First-principles data

We ran r2SCAN+rVV10 on one Se atom on free-standing graphene with a trivacancy (remark: bonds of the sheet break open; only between two bound sites, not for getting free; assumes that the spin changes freely) and found that its zero-point energy correction to the permeation barrier from the adsorption site is -0.01 eV. We ran r2SCAN+rVV10 on one F atom on free-standing graphene with a single C vacancy whose 3 rim atoms are replaced by N (remark: the atom probably desorbs more easily than it passes) and found that its zero-point energy correction to the permeation barrier from the adsorption site is 0.01 eV.